gaseous (tert-butylimido)tris(diethylamido)niobium (Nb(NtBu)(NEt2)3), N atom (bonded to 2 C and Nb; one of 3 alike), isolated molecule; r2SCAN ΔSCF on r2SCAN+rVV10 geometries (remark: its lab check passed, but lacked some of these elements); vacuum-referenced N 1s core-level binding energy calibrated against one experimental peak: 402.59 eV; nitrogen 1s core-electron binding energy shift (ΔCEBE) from N bonded to 3 H in gaseous NH3: -2.93 eV; N 1s CLS in the initial-state approximation, relative to N bonded to 3 H in an isolated NH3 molecule: -0.28 eV; final-state contribution to the N 1s core-level shift relative to N bonded to 3 H in gas-phase NH3: -2.65 eV